ordered CrSI<sub>0.5</sub>Cl<sub>0.5</sub> [Pmm2, No. 25] by r2SCAN+SOC -> orbital moments (spins along a, I) 0.010 μB, orbital moments (spins along c, I) 0.008 μB
Cr2RhC [R-3m] by r2SCAN+SOC -> orbital moments (spins along [2 4 −3], Cr) -0.012 μB, orbital moments (spins along [0.50 1 0.02], Cr) -0.006 μB